DFT results

C15H14Cl2 (P-1) was studied in r²SCAN+rVV10 shifted to the HSE06 gap, where its n (λ = 589 nm, E at 20° to b) equals 1.63, its refractive index at 589 nm in a direction 47° from the a axis equals 1.78 and its refractive index (589 nm, 32° from c) equals 2.06.

C13H16Ru (P-1) was studied in r²SCAN+rVV10 shifted to the HSE06 gap, where its static index of refraction (electronic only) equals 1.90, its electronic dielectric constant equals 3.59, its refractive index at 589 nm equals 1.95, its optical anisotropy Δn in the long-wavelength limit equals 0.241, its birefringence Δn at 589 nm equals 0.297 and its Abbe coefficient equals 24.

Within r²SCAN+rVV10, the 121Sb nuclear gamma resonance (NGR) spectrum of Cs$_{3}$Pu$_{3}$SbSe$_{8}$ (R$\bar{3}$m) is found to have a Sb Mössbauer isomer shift with respect to InSb of -7.96 mm/s, a Sb quadrupole coupling constant of 1.70 mm/s, a Sb-site V$_{zz}$ of -3.88 ×10²¹ V/m² and a Sb-site field-gradient asymmetry parameter of 0.00.

Within r²SCAN+rVV10, Yb(OH)$_{2}$Cl (Pnma) is found to have a ΔE$_{hull}$ of 0.0 meV atom⁻¹, a crystal binding energy relative to isolated atoms of 4.48 eV atom⁻¹, a D$_{calc}$ of 5.95 g/cc and a formation energy E$_{f}$ calculated with spin–orbit coupling (SOC) of -2.179 eV atom⁻¹.